Within PBEsol on HSE06 geometries, N(O)–N(O) in bixbyite In2O3 [Ia-3] (charge +2, spin 1, about C2 symmetry, nucleus: In with 4 O at 2.10 to 2.14 Å and 2 N at 2.25 Å, 2.25 Å from the atom with the most spin) (remark: the isotropic part lacks core polarization) is found to have an isotropic ¹¹⁵In hyperfine coupling a of -79.0 MHz and an axial ¹¹⁵In hyperfine coupling b (A∥ = a + 2b) of 10.1 MHz. An O atom (neighbours Ga at 1.83 Å (which has 4 O), Zn at 1.93 Å (5 O), In at 2.25 Å (6 O)) in amorphous indium gallium zinc oxide with an atomic ratio of In:Ga:Zn = 2:1:1 (sample 8, generated by quenching, no defect introduced) was studied in HSE06 ΔSCF on r2SCAN geometries (remark: not checked against measurements; a learned potential made the glass), where its core-level O 1s binding-energy shift (relative to its element's mean in the defect-free film) equals -0.34 eV. A C atom (bonded to H and 2 C, and to Hf of the surface) of intact adsorbed hexafluoroacetylacetone (enol) on hydroxylated monoclinic HfO2(-111) slab carrying 2.3 terminal OH groups, 2.3 bridging OH groups and 2.3 H2O molecules per square nanometer of surface (surface coverage 0.76 nm⁻²) was studied in HSE06 ΔSCF on r2SCAN+rVV10 geometries (remark: its lab check passed, but had no case like this; at best metastable, as a reacted form is lower; a bond of the surface opens), where its core-level C 1s binding energy (from the vacuum level of the adsorbate-free surface, calibrated to one measured line) equals 289.12 eV. the reaction of H3O⁺(aq) with the low-k SiOCH model cluster Si(OH)3-CH3 that hydrolyzes the Si–C bond (1 further explicit water, etchant at 1 mol/L, an alternative to the lowest path found, direct path with no adduct) was studied in LC-ωPBE-D3(BJ)/SMD//B3LYP-D4 (remark: this method missed its lab check; with so few waters the barrier may be far off), where its Gibbs energy barrier at 25 °C (largest rise from the reactants or any minimum reached first) equals 167.6 kJ/mol.